DFT results

tetragonal Ba2FeNbO6 (space group P4/mmm) by PET-OMat-S (machine-learned potential) (remark: not the ground state) => incompressibility 139 GPa
zincblende Si0.5Ge0.5 (space group F-43m) by optB88-vdW => incompressibility 72 GPa
CuAu-ordered GaP0.5As0.5 by PBE+rVV10L => incompressibility 72 GPa
rhombohedral Li2CaMn3O8 (space group R-3m) by SevenNet-l3i5 (machine-learned potential) => incompressibility 80 GPa